With LDA, we obtain for P on the Se site (P_Se) in ordered BeSe₀.₂₅Te₀.₇₅ in P4̄m2 (substituted fraction x = 1/8) (remark: doubtful: the pseudopotential, basis or grid may have caused an error) a calculated widest band gap in the vicinity of the Fermi level of 2.878 eV and a calculated ε(lowest unoccupied) − ε(highest occupied) of 0.000 eV.
Calculations on the (010) surface plane of titanium tin sulfide TiSnS₄ in P2₁/c (t_film = 9.2 Å) with HISS yield a calculated band gap of 1.3 eV.
With r²SCAN, we obtain for the (111) surface plane of alpha-polonium (t_film = 11.4 Å) a surface energy γ of 0.3 J/m².
Calculations on ZnSnPBi in Cc with HSE06 yield a mean atomic volume of 28 Å³/atom.
With optB88-vdW, we obtain for a neutral Bi vacancy (V_Bi) in barium bismuth oxyborate in C2/m (relative to the pure elements, supercell of 42 atoms) (remark: doubtful: it includes the strain energy of another functional's geometry) a defect formation enthalpy ΔHf of 5.6 eV.
Calculations on B substituting for Ga (site 2 of 2) in Ga3AlP2Sb2 in Cmm2 (1 in 12) with r²SCAN yield a substitutional energy of 1.6 eV.
With GGA-PBEsol, we obtain for a neutral Ru vacancy (V_Ru) in ruthenium silver oxide RuAgO₄ in C2/c (relative to the pure elements, supercell of 24 atoms) a defect formation enthalpy ΔHf of 8.7 eV.
Calculations on intermetallic Pt₃In in P6₃/mmc with r2SCAN+SOC yield an average DOS within approximately ±0.4 eV of the Fermi level of 0.684 states/eV per atom.
With r²SCAN, we obtain for a (010)-oriented slab of intermetallic MoPt₅ (~12 Å thick, outermost Pt replaced by Ni) a WF of 4.5 eV.
With HSE06, we obtain for the (010) surface plane of RhAsTe in P2₁/c (t_film = 6.2 Å) a calculated direct gap Eg,dir of 0.704 eV.
With PET-OMat-S (machine-learned potential), we obtain for a neutral Bi vacancy (V_Bi) (site 1 of 3) in intermetallic Ba₂YAg₃Bi₄ in P4̄m2 (relative to the pure elements, supercell of 30 atoms) a defect formation enthalpy ΔHf of 0.6 eV.
Calculations on the (100) surface of BeZnS2 in Pna21 (9.3 Å film) with HSE06 yield an electron affinity χ of 2.6 eV.
With rVV10, we obtain for Se on the Te site (Se_Te) (site 1 of 3) in ordered MoS₁.₂₅Te₀.₇₅ in Pm (substituted fraction x = 1/6) a calculated widest band gap in the vicinity of the Fermi level of 0.588 eV and a calculated ε(lowest unoccupied) − ε(highest occupied) of 0.588 eV.
Calculations on F on the Cl site (F_Cl) in Cs₂NbClI₅ in I4mm (substituted fraction x = 1/4) with GGA-PBEsol yield a substitutional energy of -1.9 eV.
Calculations on neutral interstitial H (Hᵢ) in titanium chromium phosphide TiCr₆P₄ in P6̄m2 (supercell of 33 atoms) with GGA-PBEsol yield an average DOS within approximately ±0.4 eV of the Fermi level of 0.972 states/eV per atom, a spin polarization near the Fermi level of -1.58 % and a maximum site-projected spin moment of 0.739 μB.
Calculations on a neutral O vacancy (V_O) (next to 1 Cd, 2 Mg and 3 Zn) in ordered Mg₀.₂₅Cd₀.₂₅Zn₀.₅O in P2/m (relative to the pure elements, supercell of 32 atoms) with GGA-PBEsol yield a defect formation enthalpy ΔHf of 4.0 eV.
With r²SCAN, we obtain for SnGe₂SeTe₂ in Cm (remark: doubtful: the gap is so narrow that the bands may be inverted) a directionally averaged hole effective mass (harmonic mean) of 0.060 m_0.
With PET-MAD-S 1.6 (machine-learned potential), we obtain for the zirconium titanium germanide Zr₂TiGe₂ in P4/mbm a C44 of 81.82 GPa, a Poisson's ratio from the Hill-averaged bulk and shear moduli of 0.227, a polycrystalline longitudinal sound velocity of 5.545 km s⁻¹, a transverse sound velocity vt of the polycrystalline aggregate of 3.295 km s⁻¹ and a Debye temperature from elastic constants of 410.7 K.
Calculations on the (101̄0) surface plane of intermetallic PdNi₅ in P6̄2m (t_film = 11.3 Å) with HSE06 yield an average DOS within approximately ±0.2 eV of the Fermi level of 0.218 states/eV per atom, a spin polarization near the Fermi level of 9.56 % and a maximum site-projected spin moment of 1.039 μB.
Calculations on a neutral Br vacancy (V_Br) (site 2 of 2) in ordered AgBr₀.₇₅I₀.₂₅ in I4̄2m (supercell of 32 atoms) with r²SCAN yield an average outward displacement of the defect's nearest neighbors of -0.938 angstrom and a maximum atomic displacement in the host lattice of 0.939 angstrom.
Calculations on a nanosheet of TiSn₃S₃Se₅ in Pm (layer count 2) with r2SCAN+rVV10 (remark: doubtful) yield an electron affinity χ of 6.0 eV.
With HSE06, we obtain for neutral interstitial Li (Liᵢ) in indium aluminum antimonide In₅AlSb₆ in P3m1 (relative to the pure elements, supercell of 36 atoms) (remark: doubtful: it includes the strain energy of another functional's geometry) a defect formation enthalpy ΔHf of 0.1 eV.
With SevenNet-0+D3(BJ) (machine-learned potential), we obtain for Al on the B site (Al_B) in lithium tetracyanoborate in P4̄3m (substituted fraction x = 1/4) a substitutional energy of 0.9 eV.
With LDA, we obtain for Sb substituting for Hf (4-fold site) in HfZrS3Te in P2/m (1 in 4) a calculated ε(lowest unoccupied) − ε(highest occupied) of 0.000 eV.